Simulation summary

We ran DFT-r2SCAN on Ba2Cu(PO4)2 in No. 12 (600 K) and found that its phonon thermal conductivity (κ_ph) is 1.6 W m⁻¹ K⁻¹, its isotopically pure κ_ph is 1.6 W m⁻¹ K⁻¹, its phonon thermal conductivity for a grain size of 100 nm is 1.4 W m⁻¹ K⁻¹, its thermal diffusivity of the lattice is 0.70 mm²/s, its heat capacity at constant volume (C_v) is 2.29 MJ/(m³ K) and its heat-capacity-weighted anharmonic linewidth (% of frequency) is 5.5.

When L21 Fe2TiSi (300 K) is calculated with DFT-r2SCAN, the phonon thermal conductivity (κ_ph) is 79 W m⁻¹ K⁻¹, the isotopically pure κ_ph is 99 W m⁻¹ K⁻¹, the phonon thermal conductivity for a grain size of 100 nm is 46 W m⁻¹ K⁻¹, the thermal diffusivity of the lattice is 25 mm²/s, the heat capacity at constant volume (C_v) is 3.10 MJ/(m³ K) and the heat-capacity-weighted anharmonic linewidth (% of frequency) is 0.14.

When protoenstatite (MgSiO3) (600 K) is calculated with DFT-r2SCAN, the phonon thermal conductivity (κ_ph) is 3.2 W m⁻¹ K⁻¹, the isotopically pure κ_ph is 3.3 W m⁻¹ K⁻¹, the phonon thermal conductivity for a grain size of 100 nm is 3.0 W m⁻¹ K⁻¹, the thermal diffusivity of the lattice is 0.96 mm²/s, the heat capacity at constant volume (C_v) is 3.35 MJ/(m³ K) and the heat-capacity-weighted anharmonic linewidth (% of frequency) is 3.6.

When Ca6MnN5 in No. 193 (600 K) is calculated with DFT-r2SCAN, the phonon thermal conductivity (κ_ph) is 2.6 W m⁻¹ K⁻¹, the isotopically pure κ_ph is 2.6 W m⁻¹ K⁻¹, the phonon thermal conductivity for a grain size of 100 nm is 2.2 W m⁻¹ K⁻¹, the thermal diffusivity of the lattice is 1.1 mm²/s, the heat capacity at constant volume (C_v) is 2.31 MJ/(m³ K) and the heat-capacity-weighted anharmonic linewidth (% of frequency) is 5.1.

When Na3Ca2TaO6 in No. 70 (600 K) is calculated with DFT-r2SCAN, the lattice thermal conductivity (κ_l) along [100] is 2.3 W m⁻¹ K⁻¹, the lattice thermal conductivity along the b axis is 2.3 W m⁻¹ K⁻¹ and the κ_ph ∥ c is 2.2 W m⁻¹ K⁻¹.

We ran r²SCAN+rVV10 on Zn2TeSe in R3m (at 600 K) and found that its lattice thermal conductivity (κ_l) along [100] is 5.3 W m⁻¹ K⁻¹, its lattice thermal conductivity along the b axis is 5.3 W m⁻¹ K⁻¹ and its κ_ph ∥ c is 5.0 W m⁻¹ K⁻¹.

When La4N2S3 in No. 58 (600 K) is calculated with DFT-r2SCAN, the phonon thermal conductivity (κ_ph) is 1.8 W m⁻¹ K⁻¹, the isotopically pure κ_ph is 1.8 W m⁻¹ K⁻¹, the phonon thermal conductivity for a grain size of 100 nm is 1.5 W m⁻¹ K⁻¹, the thermal diffusivity of the lattice is 1.1 mm²/s, the heat capacity at constant volume (C_v) is 1.69 MJ/(m³ K) and the heat-capacity-weighted anharmonic linewidth (% of frequency) is 4.9.

When PtSnSe4 in No. 10 (300 K) is calculated with r²SCAN+rVV10, the lattice thermal conductivity (κ_l) along [100] is 18 W m⁻¹ K⁻¹, the lattice thermal conductivity along the b axis is 21 W m⁻¹ K⁻¹ and the κ_ph ∥ c is 1.4 W m⁻¹ K⁻¹.

When rankinite (Ca3Si2O7) (300 K) is calculated with DFT-r2SCAN, the lattice thermal conductivity (κ_l) along [100] is 1.8 W m⁻¹ K⁻¹, the lattice thermal conductivity along the b axis is 1.7 W m⁻¹ K⁻¹ and the κ_ph ∥ c is 1.7 W m⁻¹ K⁻¹.

We ran DFT-r2SCAN on BiHfIrO6 in No. 163 (300 K) and found that its phonon thermal conductivity (κ_ph) is 2.2 W m⁻¹ K⁻¹, its isotopically pure κ_ph is 2.2 W m⁻¹ K⁻¹, its phonon thermal conductivity for a grain size of 100 nm is 1.8 W m⁻¹ K⁻¹, its thermal diffusivity of the lattice is 0.90 mm²/s, its heat capacity at constant volume (C_v) is 2.47 MJ/(m³ K) and its heat-capacity-weighted anharmonic linewidth (% of frequency) is 2.8.

We ran DFT-r2SCAN on open-framework Si (Si24) (300 K) and found that its phonon thermal conductivity (κ_ph) is 70 W m⁻¹ K⁻¹, its isotopically pure κ_ph is 73 W m⁻¹ K⁻¹, its phonon thermal conductivity for a grain size of 100 nm is 21 W m⁻¹ K⁻¹, its thermal diffusivity of the lattice is 44 mm²/s, its heat capacity at constant volume (C_v) is 1.59 MJ/(m³ K) and its heat-capacity-weighted anharmonic linewidth (% of frequency) is 0.31. Experimentally, Si (diamond, Fd-3m) has a thermal conductivity of 1.5 W/(cm K), or 150 W/(m K).

When Na4La3CeS8 in No. 166 (300 K) is calculated with r²SCAN+rVV10, the lattice thermal conductivity (κ_l) along [100] is 4.1 W m⁻¹ K⁻¹, the lattice thermal conductivity along the b axis is 4.1 W m⁻¹ K⁻¹ and the κ_ph ∥ c is 2.2 W m⁻¹ K⁻¹.

When SrY2S4 in No. 62 (600 K) is calculated with DFT-r2SCAN, the phonon thermal conductivity (κ_ph) is 1.3 W m⁻¹ K⁻¹, the isotopically pure κ_ph is 1.3 W m⁻¹ K⁻¹, the phonon thermal conductivity for a grain size of 100 nm is 1.1 W m⁻¹ K⁻¹, the thermal diffusivity of the lattice is 0.79 mm²/s, the heat capacity at constant volume (C_v) is 1.65 MJ/(m³ K) and the heat-capacity-weighted anharmonic linewidth (% of frequency) is 4.4.

When SmBi2O4Br in No. 123 (300 K) is calculated with DFT-r2SCAN, the lattice thermal conductivity (κ_l) along [100] is 9.6 W m⁻¹ K⁻¹, the lattice thermal conductivity along the b axis is 9.6 W m⁻¹ K⁻¹ and the κ_ph ∥ c is 1.5 W m⁻¹ K⁻¹.

When BaPdO2 in No. 63 (600 K) is calculated with DFT-r2SCAN, the lattice thermal conductivity (κ_l) along [100] is 2.0 W m⁻¹ K⁻¹, the lattice thermal conductivity along the b axis is 2.8 W m⁻¹ K⁻¹ and the κ_ph ∥ c is 5.7 W m⁻¹ K⁻¹.

We ran DFT-r2SCAN on Be4TeO7 in No. 216 (300 K) and found that its phonon thermal conductivity (κ_ph) is 68 W m⁻¹ K⁻¹, its isotopically pure κ_ph is 72 W m⁻¹ K⁻¹, its phonon thermal conductivity for a grain size of 100 nm is 29 W m⁻¹ K⁻¹, its thermal diffusivity of the lattice is 26 mm²/s, its heat capacity at constant volume (C_v) is 2.60 MJ/(m³ K) and its heat-capacity-weighted anharmonic linewidth (% of frequency) is 0.33.